First-principles data

Formula & Space group & Method & Remark & Magnetic moment per atom [μB per atom] \\
\hline
Gd3BiO6 & No. 148 & r²SCAN & - & 0.00 \\
In4SnSe4 & No. 82 & r2SCAN+rVV10 & - & 0.00 \\
Ni8Ti7TaO24 & No. 146 & r²SCAN & the magnetic order is undecided & 0.38 \\
Rb2HfGeO5 & Cmcm & r²SCAN & - & 0.00 \\
LiAgCu2I4 & No. 121 & r²SCAN & - & 0.00 \\
Cu3Ta2O8 & No. 2 & r²SCAN & - & 0.00 \\
Tl3Si26 & No. 164 & r2SCAN+rVV10 & - & 0.00 \\
BiGaTeO6 & No. 149 & HSE & - & 0.00 \\
Cs3Sc8Zr4O8N8 & No. 166 & r2SCAN+rVV10 & - & 0.00 \\
SrLuScGa2OS6 & No. 149 & r2SCAN+rVV10 & - & 0.00 \\
PdH2S4 & C2/m & r2SCAN+rVV10 & - & 0.00 \\
CuAg14Sn & No. 47 & r²SCAN & - & 0.00 \\
Pd5Cu4Be9 & No. 123 & r²SCAN & - & 0.00 \\
Cu5V12O30 & No. 2 & r2SCAN+U & the magnetic order is undecided & 0.15 \\
β-HfMo2O8 & C2/c & r²SCAN & - & 0.00 \\
Ni2InO4 & No. 227 & r²SCAN & - & 0.43 \\
ZnSiN2 & No. 112 & HSE & - & 0.00 \\
Mg9W4Mo4(OH)2N16 & No. 164 & r2SCAN+rVV10 & - & 0.00 \\
K2ZnSiSe4 & I-42m & r²SCAN & - & 0.00 \\
Na2MgTi(PO4)2(SO4) & No. 9 & r2SCAN+rVV10 & - & 0.00 \\
Mg15Hf16GeN32 & No. 115 & r2SCANh & - & 0.00 \\
NaSbN2 & R-3m & r2SCAN+rVV10 & - & 0.00 \\
LaPrNi8Ru2 & No. 47 & r²SCAN & 4f moments left out & 0.52 \\
Nb3Co3CuInSn2 & No. 44 & r²SCAN & - & 0.00 \\